DFT results

When SnV$_{6}$Sb (space group Pm-3) is calculated with r2SCAN, the Bader volume averaged over V sites is 12.5 Å^3, the Bader volume averaged over Sn sites is 21.7 Å^3 and the Bader volume averaged over Sb sites is 22.6 Å^3.
We ran r2SCAN on MoSc$_{2}$ (space group P4/nmm) and found that its Bader volume averaged over Sc sites is 18.7 Å^3 and its Bader volume averaged over Mo sites is 24.1 Å^3.
We ran r2SCAN on Cu$_{2}$La$_{4}$O (space group I4/mmm) and found that its Bader volume averaged over La sites is 26.2 Å^3, its Bader volume averaged over Cu sites is 30.5 Å^3 and its Bader volume averaged over O sites is 12.8 Å^3.
When Al$_{2}$Mg$_{5}$Ca$_{6}$Si$_{11}$O$_{36}$ (space group P1) is calculated with r2SCAN, the Bader volume averaged over Ca sites is 11.5 Å^3, the Bader volume averaged over Mg sites is 4.5 Å^3, the Bader volume averaged over Al sites is 3.4 Å^3, the Bader volume averaged over Si sites is 2.8 Å^3 and the Bader volume averaged over O sites is 14.6 Å^3.
We ran r2SCAN on In$_{2}$CuPd$_{4}$Y (space group R-3m) and found that its Bader volume averaged over Y sites is 14.2 Å^3, its Bader volume averaged over Pd sites is 19.5 Å^3, its Bader volume averaged over Cu sites is 12.6 Å^3 and its Bader volume averaged over In sites is 17.1 Å^3.
We ran r2SCAN+U on MnCaAs$_{2}$O$_{7}$ (space group P2$_{1}$/c) and found that its Bader volume averaged over Ca sites is 12.2 Å^3, its Bader volume averaged over Mn sites is 11.9 Å^3, its Bader volume averaged over As sites is 7.8 Å^3 and its Bader volume averaged over O sites is 16.1 Å^3.
We ran r2SCAN on Mg$_{2}$SrF$_{6}$ (space group P-31m) and found that its Bader volume averaged over Sr sites is 17.5 Å^3, its Bader volume averaged over Mg sites is 4.4 Å^3 and its Bader volume averaged over F sites is 16.0 Å^3.
When GaMoVC (space group P-6m2) is calculated with r2SCAN, the Bader volume averaged over V sites is 9.5 Å^3, the Bader volume averaged over Mo sites is 13.6 Å^3, the Bader volume averaged over Ga sites is 17.0 Å^3 and the Bader volume averaged over C sites is 9.9 Å^3.
When NbNi5Zn2 (space group I4/mmm) is calculated with r2SCAN, the Bader volume averaged over Nb sites is 12.2 Å^3, the Bader volume averaged over Ni sites is 11.9 Å^3 and the Bader volume averaged over Zn sites is 11.3 Å^3.
We ran r2SCAN+rVV10 on Tl4SClF (space group P21/m) and found that its Bader volume averaged over Tl sites is 30.0 Å^3, its Bader volume averaged over S sites is 29.5 Å^3, its Bader volume averaged over Cl sites is 30.5 Å^3 and its Bader volume averaged over F sites is 14.5 Å^3.
We ran r2SCAN on Na2TcF6 (space group P-3m1) and found that its Bader volume averaged over Na sites is 9.4 Å^3, its Bader volume averaged over Tc sites is 10.3 Å^3 and its Bader volume averaged over F sites is 14.4 Å^3.
We ran r2SCAN on Zn$_{3}$Ag$_{2}$Sr$_{2}$ (space group C2/m) and found that its Bader volume averaged over Sr sites is 21.8 Å^3, its Bader volume averaged over Ag sites is 29.9 Å^3 and its Bader volume averaged over Zn sites is 23.2 Å^3.